Simulation summary

Compound  Symmetry  Case  Theory  Remark  ΔE$_{sub}$ [eV]
ScIr2Ga7  Fmmm  Hg substituting for Ga (4-fold site), 1 in 21  r²SCAN  -  1.10
NaCl-type RbBr  -  S$_{\mathrm{Br}}$, substituted fraction x = 1/16  SevenNet-0+D3(BJ) (machine-learned potential)  -  2.61
Nb$_4$InGaB$_2$  P-6m2  Zn$_{\mathrm{Ga}}$, substituted fraction x = 1/4  PBEsol  -  0.95
YSc$_7$N$_8$  Pmmm  Ti$_{\mathrm{Sc}}$ (site 3 of 4), substituted fraction x = 1/14  rev-vdW-DF2  doubtful: it includes the strain energy of another functional's geometry  0.41